Calculated properties

gallium arsenide (space group F-43m, cubic), Li_i at the Ga core of the full 60° dislocation, Burgers vector 1/2⟨110⟩, line along ⟨110⟩, glide plane (111), core structure: glide set, with a 5/7 ring and a single period, one defect per 16.0 Å of line
functional: r2SCAN
d$_{min}$(Li–X) in bulk, X = any neighboring atom, charge state +1: 2.50 angstrom
Löwdin atomic charge on Li in the bulk (q = +1): 0.76 e